Computed values

Task: estimate the r2SCAN+rVV10 result for HgZnO2 (R-3m).
Answer: E_form -1.01 eV atom⁻¹

Task: estimate the VASP (PBE, rigid bands) result for H|Ge1Si1|F at +1.8% strain with 5×10¹² electrons per cm².
Answer: electric-field-induced band gap shift 9 meV

Q: What does PBE give for the (110) YScCu2 surface (Fm-3m)?
A: The γ_surf is 1.12 J/m^2.

Task: estimate the Quantum ESPRESSO (PBE) result for 4e15 cm-3 doped 3C-B2AsP of thickness 20 µm (remark: an upper limit).
Answer: decimal logarithm of the current density due to tunnelling at breakdown -20 A/cm²